According to DFT (PBEsol), Au2ZnSiS4 (I-42m) (at 6 GPa) has a hole eff. mass (directional harmonic avg.) of 0.243 m0.
According to GLLB-SC, Li₄NCl (R3̄m) (remark: doubtful) has a hole eff. mass (directional harmonic avg.) of 1.292 m0.
According to DFT-LDA, HgZn₆Te₇ (R3m) has a hole eff. mass (directional harmonic avg.) of 0.208 m0.
According to DFT (PBE), In₂YN₃ (Immm) (remark: doubtful: the gap is so narrow that the bands may be inverted) has a hole eff. mass (directional harmonic avg.) of 0.463 m0.
At the DFT (PBE) level, SiSbAsO7 (P63) (+2.4% biaxial strain in the (11-20) plane, other dimensions held) shows a hole eff. mass (directional harmonic avg.) of 3.224 m0, a strain energy per atom of 7.402 meV per atom and a mean in-plane stress σ∥ (positive = tensile) of 3.680 GPa.
According to r2SCAN meta-GGA, Y2Sc3Al2InN8 (Pmm2) (+5.4% shear strain between [100] and [010]) has a hole eff. mass (directional harmonic avg.) of 0.450 m0, a strain energy per atom of 16.43 meV per atom and a τ_shear of 8.329 GPa.
According to DFT (PBEsol), ZnSiN₂ (R3m) has a hole eff. mass (directional harmonic avg.) of 0.567 m0, a Hill-averaged shear modulus GH of 93.26 GPa, a VRH Young's modulus of 239.6 GPa, a C11 of 336.2 GPa and a C12 of 121.8 GPa.
At the r2SCAN meta-GGA level, Ge₂Si₃ (Imm2) shows a hole eff. mass (directional harmonic avg.) of 0.179 m0.
At the r2SCAN meta-GGA level, Cs2NaYCl6 (Fm-3m) (at 1 GPa) (remark: doubtful) shows a hole eff. mass (directional harmonic avg.) of 1.697 m0.
According to optB88-vdW, Al₅AgS₈ (F4̄3m) (pressurized to 9 GPa) has a hole eff. mass (directional harmonic avg.) of 0.932 m0.
At the DFT-LDA level, a sheet of CdI2 (+2% biaxial strain in its plane) shows a hole eff. mass (directional harmonic avg.) of 0.655 m0, a strain energy per atom of 4.461 meV per atom and a mean normal membrane stress (tension positive) of 0.737 N/m.
According to DFT-LDA, NbTaLi₂S₆ (R3) has a hole eff. mass (directional harmonic avg.) of 0.711 m0.